First-principles data

Formula & Space group & System & Theory & Remark & Result \\
\hline
Mo1 Ni2 Ru3 & Amm2 & - & DFT-r2SCAN & - & electronic density of states near the Fermi level (within about 0.2 eV) 1.001 states/eV per atom \\
Al2 Co1 Ir2 Mn1 Ti2 & P-4m2 & - & PBEsol+SOC & - & electronic density of states near the Fermi level (within about 0.2 eV) 0.335 states/eV per atom; largest on-site spin moment 0.000 Bohr magnetons \\
Ag1 Al4 Co2 Ir1 & R-3m & - & DFT-r2SCAN & - & electronic density of states near the Fermi level (within about 0.2 eV) 0.657 states/eV per atom \\
C4 Ta3 & Immm & at the lattice parameters of Ta₃B₄ & DFT-r2SCAN & doubtful: a control may not isolate what it is meant to, or may not be quite as described & electronic density of states near the Fermi level (within about 0.2 eV) 0.370 states/eV per atom \\
Ag2 Ni1 Sn1 & P3m1 & - & DFT (LDA) & - & electronic density of states near the Fermi level (within about 0.2 eV) 0.378 states/eV per atom \\
Co1 Ni1 P4 W2 & P-3m1 & - & LDA (VWN) & - & electronic density of states near the Fermi level (within about 0.2 eV) 0.329 states/eV per atom \\
Se4 Te2 Ti1 V2 & P-6m2 & - & DFT (LDA) & doubtful: the smearing may have much effect on the result & electronic density of states near the Fermi level (within about 0.2 eV) 0.867 states/eV per atom; spin polarisation of the electronic states near the Fermi level -21.84 %; largest on-site spin moment 0.499 Bohr magnetons \\
γ-ZrH & P4₂/mmc & -0.8% (001) biaxial strain & rSCAN & - & electronic density of states near the Fermi level (within about 0.2 eV) 0.461 states/eV per atom; energy relative to the unstrained structure 1.140 meV per atom; average in-plane stress (tensile positive) -1.397 GPa \\
Ru3Pt5 & Cmmm & - & DFT-PBEsol & - & electronic density of states near the Fermi level (within about 0.2 eV) 1.318 states/eV per atom \\
C1 Sb2 Sc4 & I4/mmm & - & r²SCAN+SOC & - & electronic density of states near the Fermi level (within about 0.2 eV) 0.877 states/eV per atom \\
Co1 Ti4 Zr1 & P4/mmm & - & PBEsol+SOC & - & electronic density of states near the Fermi level (within about 0.2 eV) 1.117 states/eV per atom; largest on-site spin moment 0.006 Bohr magnetons \\
Fe4 Hf1 Zr1 & F-43m & - & PBEsol+SOC & - & electronic density of states near the Fermi level (within about 0.2 eV) 0.744 states/eV per atom; largest on-site spin moment 1.907 Bohr magnetons; magnitude of the largest atomic orbital magnetic moment 0.050 Bohr magnetons \\
CsCl-type LaSb & Pm-3m & - & DFT-PBEsol & - & electronic density of states near the Fermi level (within about 0.2 eV) 0.900 states/eV per atom; average electron speed at the Fermi level 3.399 10⁵ m/s \\
Ge2 La1 Ru1 & P2₁/m & - & OFR2 & - & electronic density of states near the Fermi level (within about 0.2 eV) 0.391 states/eV per atom \\
C4 Si1 Ta2 Zr1 & R3m & - & rVV10 & - & electronic density of states near the Fermi level (within about 0.2 eV) 0.207 states/eV per atom \\
MnNi7 & Fm-3m & at 4 GPa & HSEsol & - & electronic density of states near the Fermi level (within about 0.2 eV) 0.415 states/eV per atom; spin polarisation of the electronic states near the Fermi level -45.68 %; largest on-site spin moment 3.821 Bohr magnetons \\